Computed values

Crystal	Symmetry	System	Method	Remark	Result
molybdenum phosphide (MoP)	P-6m2, No. 187	isolated 0.49 nm thick (11-20) slab, 3-monolayer film, J ∥ [1-100], 300 K	PBEsol on rescaled r²SCAN geometries	not checked against measurements	ballistic electrical conductance per unit transverse length 2.35 G₀/nm; G_ballistic/A 0.378 ×10¹⁵ S/m²; ballistic G/A as a fraction of the bulk value 0.610; (σ/τ)/(σ/τ)_bulk at equal constant τ 0.358
an isolated pair of neutral S and Tc atoms	-	lowest electronic state found	scalar-relativistic r²SCAN	-	splitting between the two lowest-energy electron configurations found (R = 0.25 Å) 0.70 eV; splitting between the two lowest-energy electron configurations found (R = 0.3 Å) 0.44 eV; splitting between the two lowest-energy electron configurations found (R = 0.35 Å) 0.98 eV; splitting between the two lowest-energy electron configurations found (R = 0.4 Å) 0.31 eV; splitting between the two lowest-energy electron configurations found (R = 0.45 Å) 0.37 eV; splitting between the two lowest-energy electron configurations found (R = 0.5 Å) 0.89 eV
CH3CH(CH3)NC(CH2)NC(CH3)CH3* → CH3CH(CH2)NC(CH2)NC(CH3)CH3* + H* on Ni/Si-terminated NiSi(111)	-	-	harmonic transition-state theory on RPBE//rev-vdW-DF2	-	log10 of the forward rate constant in s⁻¹ at 200 °C -6.7; log10 of the forward rate constant in s⁻¹ at 300 °C -3.3; log10 of the forward rate constant in s⁻¹ at 400 °C -0.9
gallium nitride (GaN)	-	Ti interstitial	DD-RSH-CAM	this charge state isn't settled	nearest-neighbour Ti–N distance, charge state +4 1.88 angstrom; nearest-neighbour Ti–N distance, charge state +3 1.84 angstrom; nearest-neighbour Ti–N distance, charge state +2 2.10 angstrom
shorted thin-film capacitor of wurtzite-structured AlN(0001) with N-terminated NbN(111) as top and bottom electrodes	-	film: 8 cation layers, single domain, electrodes: cubic (B1) NbN strained to film, interfaces: abrupt	HSE06 band edges on the r²SCAN+rVV10 line-up	this method missed its lab check; an electrode reconstructed	n-type SBH (polarization away from the interface) 4.37 eV; electron barrier height for polarization directed toward the interface 3.36 eV; Φp (P pointing away from the interface) 1.27 eV; hole injection barrier at the electrode to which the polarization points 2.28 eV
Si	-	Mo interstitial, neutral charge state, defect density 1×10²⁰ cm⁻³	HSE06 (partly with r²SCAN force constants) + T-matrix and Boltzmann transport	the same calculation in r2SCAN missed its lab check; from a small supercell, whose images affect the defect strongly	LTC at room temperature with the defect modelled as massless and altering only the interatomic force constants 110 W/m-K
gas-phase DI channel e⁻ + LaOF → 2e⁻ + LaF⁺ + O	-	-	B2GP-PLYP-D3(BJ)//ωB97X-D3(BJ)	not checked against measurements	thermochemical threshold at 0 K 12.88 eV
gas-phase reaction AsH2(OH) → AsH + H2O	-	-	r²SCAN-D4//PBE0-D3(BJ)	not checked against measurements	reaction enthalpy change, ΔH_rxn (298 K) 120.7 kJ mol⁻¹